Relaxed structures from a DFT study of S on C's site next to a vacancy of C in SiC (P63mc); 4H polytype

They can include metastable forms, forms that only their symmetry keeps from distorting, and reference structures, such as a clean host or a free molecule. Many lattices were held, and may come from another functional. Learned potentials proposed many of the starting structures, and made any amorphous part.

A supercell with the defect (46 C, 1 S and 48 Si atoms, charge +1, net moment 1 μB), relaxed in r2SCAN:
95
Lattice="9.2337 5.3311 0 -9.2337 5.3311 0 0 5.3311 10.0772" pbc="T T T"
Si -0.002 0.005 0.005
Si -1.539 2.654 0.006
Si 6.13 5.302 0.012
Si -1.578 7.985 0.015
Si 1.525 7.999 0
Si 4.612 7.992 -0.001
C 1.637 2.701 1.843
C -6.065 5.402 1.841
C -1.501 2.647 1.894
C -3.055 5.308 1.891
C 0.003 5.342 1.888
C 6.134 5.284 1.903
C 3.068 5.357 1.885
C -1.579 7.997 1.902
C 1.548 8.035 1.888
C 4.631 7.991 1.888
C 0.019 10.673 1.897
Si -5.686 7.396 1.968
Si 0.081 1.79 2.5
Si -4.598 4.444 2.493
Si -1.521 4.434 2.517
Si 1.545 4.453 2.493
Si -0.007 7.122 2.514
Si 3.082 7.126 2.509
Si 6.168 7.091 2.515
Si -1.532 9.771 2.524
Si 1.593 9.839 2.495
Si 4.557 4.431 2.576
Si -3.102 7.063 2.581
S -6.133 7.129 4.324
C -1.538 4.444 4.416
C 1.525 4.472 4.406
C 0.004 7.111 4.405
C 3.082 7.105 4.403
C 6.169 7.106 4.406
C 4.643 9.749 4.405
C -1.521 9.773 4.415
C 1.543 9.764 4.402
C -0.009 12.446 4.412
C -3.031 7.096 4.468
C -4.597 9.812 4.459
Si -0.019 5.356 5.043
Si 1.536 7.977 5.023
Si 4.631 7.969 5.028
Si 7.676 8.005 5.042
Si -3.038 10.685 5.045
Si 0.009 10.666 5.043
Si -3.067 5.314 5.07
Si 3.069 5.344 5.05
Si -1.498 8.005 5.059
Si -7.883 8.12 5.125
Si 3.093 10.452 5.107
Si -4.411 8.113 5.157
C -0.012 5.333 6.93
C -1.536 7.995 6.941
C 1.526 7.991 6.902
C 4.607 7.984 6.907
C 6.15 10.647 6.949
C -6.171 10.658 6.916
C -3.057 10.657 6.916
C 0.001 10.663 6.924
C 3.079 10.666 6.929
C -1.551 13.33 6.935
C -4.602 8.007 6.976
C 1.518 13.341 6.956
Si 3.058 8.876 7.528
Si -4.612 11.526 7.513
Si -1.547 6.217 7.576
Si 1.529 6.222 7.555
Si -6.164 8.897 7.569
Si -3.053 8.899 7.596
Si -0.002 8.886 7.559
Si 6.13 8.866 7.576
Si 1.526 11.549 7.564
Si 4.624 11.543 7.575
Si -1.538 11.555 7.564
Si -0.034 14.232 7.593
C 1.536 6.222 9.444
C -6.17 8.869 9.447
C -0.021 8.886 9.444
C 3.023 8.917 9.366
C -4.614 11.488 9.361
C -1.558 6.202 9.469
C 6.092 8.847 9.491
C -3.076 8.88 9.473
C 4.609 11.546 9.458
C -1.544 11.55 9.455
C 1.528 11.555 9.453
C -0.031 14.218 9.475
Si 4.485 7.919 9.978
Si 1.527 8.013 10.043
Si -6.145 10.649 10.04
Si -3.08 10.661 10.068
Si -0.008 10.66 10.074
Si 3.068 10.661 10.062

A supercell with the defect (46 C, 1 S and 48 Si atoms, charge +1, net moment 1 μB), relaxed in HSE06:
95
Lattice="9.2337 5.3311 0 -9.2337 5.3311 0 0 5.3311 10.0772" pbc="T T T"
Si -0.002 0.005 0.005
Si -1.539 2.654 0.006
Si 6.129 5.301 0.012
Si -1.578 7.986 0.015
Si 1.524 8 0
Si 4.612 7.993 -0.001
C 1.641 2.701 1.844
C -6.064 5.407 1.843
C -1.5 2.646 1.894
C -3.054 5.309 1.891
C 0.004 5.342 1.888
C 6.132 5.282 1.903
C 3.068 5.357 1.885
C -1.581 7.996 1.903
C 1.548 8.037 1.889
C 4.631 7.992 1.889
C 0.019 10.674 1.898
Si -5.693 7.393 1.961
Si 0.082 1.79 2.5
Si -4.597 4.445 2.493
Si -1.52 4.433 2.517
Si 1.546 4.453 2.494
Si -0.006 7.122 2.514
Si 3.082 7.127 2.508
Si 6.168 7.089 2.514
Si -1.532 9.771 2.524
Si 1.595 9.84 2.494
Si 4.555 4.431 2.578
Si -3.1 7.06 2.583
S -6.134 7.129 4.326
C -1.537 4.444 4.416
C 1.526 4.472 4.406
C 0.004 7.111 4.405
C 3.082 7.105 4.402
C 6.169 7.105 4.405
C 4.643 9.75 4.405
C -1.521 9.772 4.415
C 1.543 9.764 4.402
C -0.009 12.446 4.412
C -3.031 7.096 4.469
C -4.597 9.812 4.46
Si 3.069 5.344 5.049
Si -0.019 5.356 5.042
Si 1.536 7.977 5.022
Si 4.631 7.968 5.027
Si 7.676 8.005 5.042
Si -3.038 10.685 5.043
Si 0.009 10.666 5.043
Si -3.066 5.314 5.07
Si -1.497 8.005 5.059
Si -7.884 8.121 5.127
Si 3.093 10.451 5.108
Si -4.411 8.113 5.156
C -0.011 5.333 6.93
C -1.536 7.995 6.941
C 1.526 7.992 6.901
C 4.607 7.984 6.906
C 6.151 10.647 6.949
C -6.171 10.658 6.916
C -3.057 10.656 6.915
C 0.001 10.664 6.924
C 3.079 10.667 6.929
C -1.551 13.33 6.935
C -4.602 8.006 6.977
C 1.518 13.341 6.958
Si 3.058 8.876 7.526
Si -4.612 11.525 7.511
Si -1.547 6.217 7.576
Si 1.53 6.222 7.555
Si -6.164 8.898 7.569
Si -3.053 8.899 7.596
Si -0.002 8.886 7.559
Si 6.13 8.866 7.577
Si 1.526 11.549 7.564
Si 4.625 11.543 7.575
Si -1.538 11.555 7.564
Si -0.034 14.232 7.594
C 1.536 6.222 9.444
C -6.17 8.87 9.448
C -0.02 8.886 9.444
C 3.023 8.917 9.365
C -4.613 11.487 9.359
C -1.558 6.202 9.469
C 6.091 8.846 9.491
C -3.075 8.881 9.474
C 4.609 11.547 9.459
C -1.544 11.551 9.455
C 1.528 11.555 9.453
C -0.031 14.218 9.476
Si 4.483 7.917 9.973
Si 1.528 8.014 10.042
Si -6.144 10.65 10.04
Si -3.079 10.661 10.067
Si -0.008 10.66 10.074
Si 3.068 10.661 10.061

A supercell with the defect (46 C, 1 S and 48 Si atoms, charge +1, net moment 1 μB), relaxed in PBEsol:
95
Lattice="9.2337 5.3311 0 -9.2337 5.3311 0 0 5.3311 10.0772" pbc="T T T"
Si -0.001 0.005 0.005
Si -1.538 2.653 0.006
Si 6.131 5.302 0.011
Si -1.576 7.986 0.015
Si 1.525 7.999 0.001
Si 4.612 7.993 -0.001
C 1.642 2.695 1.848
C -6.067 5.41 1.847
C -1.499 2.645 1.895
C -3.056 5.312 1.891
C 0.004 5.341 1.888
C 6.133 5.281 1.902
C 3.07 5.354 1.885
C -1.582 7.997 1.902
C 1.548 8.036 1.889
C 4.632 7.992 1.888
C 0.019 10.673 1.898
Si -5.697 7.391 1.973
Si 0.083 1.79 2.5
Si -4.598 4.445 2.494
Si -1.521 4.434 2.517
Si 1.546 4.451 2.495
Si -0.008 7.123 2.514
Si 3.083 7.126 2.508
Si 6.168 7.088 2.514
Si -1.531 9.771 2.523
Si 1.595 9.841 2.495
Si 4.558 4.418 2.571
Si -3.112 7.071 2.576
S -6.134 7.13 4.307
C -1.537 4.444 4.414
C 1.527 4.473 4.404
C 0.004 7.111 4.403
C 3.083 7.105 4.401
C 6.169 7.106 4.404
C 4.645 9.749 4.402
C -1.52 9.772 4.414
C 1.541 9.764 4.4
C -0.01 12.444 4.41
C -3.031 7.094 4.465
C -4.597 9.812 4.455
Si 3.07 5.344 5.048
Si -0.018 5.356 5.042
Si 1.537 7.978 5.022
Si 4.631 7.969 5.027
Si 7.677 8.005 5.042
Si -3.037 10.684 5.042
Si 0.009 10.665 5.043
Si -3.066 5.315 5.068
Si -1.498 8.005 5.059
Si -7.884 8.121 5.127
Si 3.094 10.451 5.108
Si -4.409 8.113 5.157
C -0.011 5.334 6.93
C -1.537 7.995 6.941
C 1.526 7.992 6.901
C 4.607 7.985 6.906
C 6.151 10.647 6.949
C -6.171 10.659 6.916
C -3.057 10.657 6.914
C 0.002 10.663 6.924
C 3.08 10.669 6.931
C -1.55 13.33 6.935
C -4.604 8.006 6.98
C 1.52 13.34 6.96
Si 3.059 8.876 7.526
Si -4.612 11.527 7.511
Si -1.547 6.217 7.575
Si 1.53 6.223 7.555
Si -6.164 8.899 7.57
Si -3.054 8.9 7.596
Si -0.002 8.887 7.559
Si 6.13 8.867 7.577
Si 1.527 11.549 7.565
Si 4.625 11.543 7.576
Si -1.537 11.555 7.564
Si -0.033 14.232 7.593
C 1.536 6.222 9.444
C -6.17 8.871 9.45
C -0.019 8.886 9.445
C 3.025 8.917 9.368
C -4.612 11.49 9.362
C -1.557 6.202 9.468
C 6.094 8.848 9.491
C -3.075 8.881 9.475
C 4.61 11.547 9.459
C -1.543 11.551 9.455
C 1.529 11.555 9.454
C -0.03 14.218 9.476
Si 4.491 7.924 9.982
Si 1.529 8.012 10.045
Si -6.145 10.652 10.041
Si -3.08 10.662 10.069
Si -0.007 10.66 10.074
Si 3.069 10.661 10.063

A supercell with the defect (46 C, 1 S and 48 Si atoms, charge +1, net moment 1 μB), relaxed in RPBE:
95
Lattice="9.2337 5.3311 0 -9.2337 5.3311 0 0 5.3311 10.0772" pbc="T T T"
Si -0.001 0.005 0.005
Si -1.538 2.653 0.006
Si 6.131 5.302 0.011
Si -1.577 7.986 0.014
Si 1.525 8 0.001
Si 4.612 7.993 -0.001
C 1.644 2.695 1.849
C -6.067 5.411 1.848
C -1.5 2.645 1.895
C -3.056 5.312 1.89
C 0.004 5.341 1.888
C 6.131 5.279 1.902
C 3.071 5.353 1.884
C -1.585 7.996 1.902
C 1.547 8.036 1.89
C 4.631 7.992 1.888
C 0.019 10.673 1.898
Si -5.684 7.397 1.974
Si 0.083 1.79 2.5
Si -4.598 4.446 2.493
Si -1.522 4.435 2.517
Si 1.546 4.451 2.494
Si -0.01 7.123 2.514
Si 3.083 7.125 2.508
Si 6.167 7.087 2.514
Si -1.532 9.771 2.523
Si 1.595 9.841 2.495
Si 4.557 4.412 2.569
Si -3.119 7.073 2.575
S -6.133 7.13 4.311
C -1.537 4.444 4.414
C 1.526 4.473 4.403
C 0.004 7.111 4.403
C 3.083 7.105 4.401
C 6.169 7.105 4.403
C 4.645 9.749 4.402
C -1.52 9.772 4.413
C 1.541 9.764 4.4
C -0.01 12.444 4.409
C -3.032 7.095 4.464
C -4.598 9.812 4.454
Si 3.07 5.344 5.047
Si -0.019 5.355 5.042
Si 1.536 7.978 5.022
Si 4.631 7.969 5.026
Si 7.677 8.005 5.042
Si -3.038 10.684 5.042
Si 0.009 10.665 5.043
Si -3.066 5.315 5.068
Si -1.499 8.005 5.058
Si -7.884 8.121 5.127
Si 3.094 10.45 5.107
Si -4.409 8.114 5.157
C -0.011 5.333 6.93
C -1.537 7.995 6.941
C 1.526 7.992 6.901
C 4.607 7.985 6.906
C 6.151 10.647 6.949
C -6.171 10.659 6.916
C -3.057 10.656 6.914
C 0.002 10.663 6.925
C 3.08 10.669 6.931
C -1.55 13.329 6.935
C -4.604 8.006 6.98
C 1.52 13.34 6.96
Si 3.059 8.876 7.526
Si -4.612 11.527 7.511
Si -1.547 6.217 7.576
Si 1.53 6.223 7.555
Si -6.164 8.899 7.571
Si -3.053 8.9 7.596
Si -0.002 8.886 7.56
Si 6.13 8.866 7.577
Si 1.527 11.549 7.565
Si 4.625 11.543 7.576
Si -1.537 11.555 7.564
Si -0.033 14.232 7.593
C 1.536 6.222 9.444
C -0.019 8.886 9.446
C 3.026 8.918 9.367
C -4.611 11.491 9.363
C -1.557 6.202 9.469
C 6.094 8.848 9.491
C -6.17 8.872 9.45
C -3.075 8.881 9.475
C 4.61 11.547 9.459
C -1.543 11.551 9.454
C 1.529 11.555 9.454
C -0.031 14.218 9.476
Si 4.491 7.924 9.984
Si 1.53 8.012 10.046
Si -6.144 10.653 10.042
Si -3.079 10.663 10.069
Si -0.007 10.66 10.074
Si 3.069 10.661 10.063
